Calculated properties

We ran r²SCAN+U shifted to the HSE06 gap on the potassium lithium manganese fluoride KLiMn₂F₆ (R3) and found that its direct optical absorption onset E_onset at 1 μm⁻¹ is 6.19 eV, its theoretical absorption onset relative to the band gap is 0.95 eV, its direct optical absorption onset E_onset at 10 μm⁻¹ is 6.86 eV, its direct absorption coefficient at 589 nm is 0.00 per μm and its maximum theoretical PV efficiency for a 0.5-micrometer-thick absorber (direct absorption only) is 0.0 %.
We ran r²SCAN shifted to the HSE06 gap on the bismuth vanadium oxide Bi₄V₂O₁₁ (Cm) and found that its direct optical absorption onset E_onset at 1 μm⁻¹ is 3.83 eV, its theoretical absorption onset relative to the band gap is 0.14 eV, its direct optical absorption onset E_onset at 10 μm⁻¹ is 4.23 eV, its direct absorption coefficient at 589 nm is 0.00 per μm and its maximum theoretical PV efficiency for a 0.5-micrometer-thick absorber (direct absorption only) is 0.2 %.
When C₁₄H₁₇N₅O (P1̄) is calculated with r²SCAN+rVV10 shifted to the HSE06 gap, the direct optical absorption onset E_onset at 1 μm⁻¹ is 3.16 eV, the theoretical absorption onset relative to the band gap is 0.03 eV, the direct optical absorption onset E_onset at 10 μm⁻¹ is 3.29 eV, the direct absorption coefficient at 589 nm is 0.00 per μm and the maximum theoretical PV efficiency for a 0.5-micrometer-thick absorber (direct absorption only) is 3.1 %.
When InSnBr2F (P21/m) is calculated with r²SCAN+rVV10 shifted to the HSE06 gap, the direct optical absorption onset E_onset at 1 μm⁻¹ is 2.91 eV, the theoretical absorption onset relative to the band gap is 0.16 eV, the direct optical absorption onset E_onset at 10 μm⁻¹ is 3.37 eV, the direct absorption coefficient at 589 nm is 0.00 per μm and the maximum theoretical PV efficiency for a 0.5-micrometer-thick absorber (direct absorption only) is 5.3 %.
When pseudobrookite-type Sc₂TiO₅ is calculated with r²SCAN shifted to the HSE06 gap, the direct optical absorption onset E_onset at 1 μm⁻¹ is 5.05 eV, the theoretical absorption onset relative to the band gap is 0.13 eV, the direct optical absorption onset E_onset at 10 μm⁻¹ is 5.35 eV, the direct absorption coefficient at 589 nm is 0.00 per μm and the maximum theoretical PV efficiency for a 0.5-micrometer-thick absorber (direct absorption only) is 0.0 %.
When the lithium dysprosium hafnium sulfide Li₂Dy₂HfS₆ (C2/m) is calculated with r²SCAN shifted to the HSE06 gap (remark: 4f levels left out), the direct optical absorption onset E_onset at 1 μm⁻¹ is 3.39 eV, the theoretical absorption onset relative to the band gap is 0.72 eV, the direct optical absorption onset E_onset at 10 μm⁻¹ is 3.68 eV, the direct absorption coefficient at 589 nm is 0.00 per μm and the maximum theoretical PV efficiency for a 0.5-micrometer-thick absorber (direct absorption only) is 1.5 %.
When the magnesium aluminum tin oxide MgAl₂SnO₆ (R3) is calculated with r²SCAN shifted to the HSE06 gap, the direct optical absorption onset E_onset at 1 μm⁻¹ is 5.26 eV, the theoretical absorption onset relative to the band gap is 0.10 eV, the direct optical absorption onset E_onset at 10 μm⁻¹ is 5.91 eV, the direct absorption coefficient at 589 nm is 0.00 per μm and the maximum theoretical PV efficiency for a 0.5-micrometer-thick absorber (direct absorption only) is 0.0 %.
When the lead tantalum niobium oxide PbTaNbO₆ (P3̄1c) is calculated with r²SCAN shifted to the HSE06 gap, the direct optical absorption onset E_onset at 1 μm⁻¹ is 4.20 eV, the theoretical absorption onset relative to the band gap is 0.73 eV, the direct optical absorption onset E_onset at 10 μm⁻¹ is 4.62 eV, the direct absorption coefficient at 589 nm is 0.00 per μm and the maximum theoretical PV efficiency for a 0.5-micrometer-thick absorber (direct absorption only) is 0.0 %.
When Ba₃Sc₂O₅F₂ (I4/mmm) is calculated with r²SCAN shifted to the HSE06 gap, the direct optical absorption onset E_onset at 1 μm⁻¹ is 5.79 eV, the theoretical absorption onset relative to the band gap is 0.31 eV, the direct optical absorption onset E_onset at 10 μm⁻¹ is 6.06 eV, the direct absorption coefficient at 589 nm is 0.00 per μm and the maximum theoretical PV efficiency for a 0.5-micrometer-thick absorber (direct absorption only) is 0.0 %.
When Cs₂CeAsS₃Cl₂ (Pnma) is calculated with r²SCAN+rVV10 shifted to the HSE06 gap, the direct optical absorption onset E_onset at 1 μm⁻¹ is 3.03 eV, the theoretical absorption onset relative to the band gap is 0.01 eV, the direct optical absorption onset E_onset at 10 μm⁻¹ is 4.73 eV, the direct absorption coefficient at 589 nm is 0.00 per μm and the maximum theoretical PV efficiency for a 0.5-micrometer-thick absorber (direct absorption only) is 2.2 %.
When C₄H₁₄N₁₆O₂ (P1̄) is calculated with r²SCAN+rVV10 shifted to the HSE06 gap, the direct optical absorption onset E_onset at 1 μm⁻¹ is 4.50 eV, the theoretical absorption onset relative to the band gap is 0.00 eV, the direct optical absorption onset E_onset at 10 μm⁻¹ is 4.50 eV, the direct absorption coefficient at 589 nm is 0.00 per μm and the maximum theoretical PV efficiency for a 0.5-micrometer-thick absorber (direct absorption only) is 0.0 %.
When the cesium thallium indium bromide CsTlIn₂Br₈ (I4̄) is calculated with r²SCAN+rVV10 shifted to the HSE06 gap, the direct optical absorption onset E_onset at 1 μm⁻¹ is 4.17 eV, the theoretical absorption onset relative to the band gap is 0.09 eV, the direct optical absorption onset E_onset at 10 μm⁻¹ is 4.26 eV, the direct absorption coefficient at 589 nm is 0.00 per μm and the maximum theoretical PV efficiency for a 0.5-micrometer-thick absorber (direct absorption only) is 0.0 %.
When the potassium gallium zirconium chloride KGaZrCl₆ (P4₂nm) is calculated with r²SCAN+rVV10 shifted to the HSE06 gap, the direct optical absorption onset E_onset at 1 μm⁻¹ is 3.67 eV, the theoretical absorption onset relative to the band gap is 0.03 eV, the direct optical absorption onset E_onset at 10 μm⁻¹ is 3.68 eV, the direct absorption coefficient at 589 nm is 0.00 per μm and the maximum theoretical PV efficiency for a 0.5-micrometer-thick absorber (direct absorption only) is 0.6 %.
When Ni₃VO₄(AsO₄) (C2/m) is calculated with r²SCAN+U shifted to the HSE06 gap, the direct optical absorption onset E_onset at 1 μm⁻¹ is 4.06 eV, the theoretical absorption onset relative to the band gap is 0.11 eV, the direct optical absorption onset E_onset at 10 μm⁻¹ is 4.31 eV, the direct absorption coefficient at 589 nm is 0.00 per μm and the maximum theoretical PV efficiency for a 0.5-micrometer-thick absorber (direct absorption only) is 0.0 %.
We ran r²SCAN+rVV10 shifted to the HSE06 gap on C₁₆H₁₃IN₂S (P1̄) and found that its direct optical absorption onset E_onset at 1 μm⁻¹ is 3.55 eV, its theoretical absorption onset relative to the band gap is 0.09 eV, its direct optical absorption onset E_onset at 10 μm⁻¹ is 3.98 eV, its direct absorption coefficient at 589 nm is 0.00 per μm and its maximum theoretical PV efficiency for a 0.5-micrometer-thick absorber (direct absorption only) is 1.0 %.
When C₂₀H₁₆ (P1̄) is calculated with r²SCAN+rVV10 shifted to the HSE06 gap, the direct optical absorption onset E_onset at 1 μm⁻¹ is 3.77 eV, the theoretical absorption onset relative to the band gap is 0.06 eV, the direct optical absorption onset E_onset at 10 μm⁻¹ is 4.11 eV, the direct absorption coefficient at 589 nm is 0.00 per μm and the maximum theoretical PV efficiency for a 0.5-micrometer-thick absorber (direct absorption only) is 0.3 %.